Computed values

Within r2SCAN meta-GGA, a regular Si-Si bond with added F near the interface of SiO2 on relaxed Si0.25Ge0.75(001) (0.7 Å into the Si0.25Ge0.75 from interface 2) (remark: one site in one model; one charge is only metastable; the passivant doesn't stay bonded at the defect; the defect moves or rebonds away from this site; the same calculation in HSE06 missed its lab check) is found to have an energy of the +1/-1 transition level relative to the valence-band edge of Si0.25Ge0.75 of -0.10 eV and an energy of the 0/-1 transition level relative to the valence-band edge of Si0.25Ge0.75 of -0.29 eV. Within r²SCAN molecular dynamics, one impact of a neutral 50 eV Ar atom on restructured bare β-Si3N4(0001) surface (tilted 75° from normal incidence, impact parameter 1.55 Å relative to N 0.5 Å under the top and 1.64 Å relative to Si 0.9 Å under the top, 0 K) (remark: not checked against measurements; one trajectory, not a mean) is found to have a final translational energy E_f of scattered Ar of 40.59 eV, an energy ratio E1/E0 of the scattered Ar projectile of 81.2 %, an angle of reflection θr of Ar relative to the normal of 71 ° and an angular deflection of the scattered argon from its initial direction of 34 °. platinum at the (11-21)[1-100] symmetric tilt grain boundary in hcp ruthenium (solute swapped for a Ru atom 1.9 Å from the plane of the boundary, one per 0.84 nm² of boundary area) was studied in r2SCAN meta-GGA (remark: this method missed its lab check), where its solute segregation energy, referenced to a substitutional site in bulk Ru (negative values favour segregation) equals -0.05 eV. Within r2SCAN meta-GGA, IrSi (iridium silicide) [Pnma] (MnP-type phase, lattice parameters b < a < c, shear deformation in the (101)[010] system with relaxation of the other stresses) (remark: past the first instability in r2SCAN) is found to have an Ir-Si bond length (most elongated bond of this type) under a shear strain of 17.5% of 3.153 Å and an Ir-Si bond length (most elongated bond of this type) under a shear strain of 21% of 3.322 Å.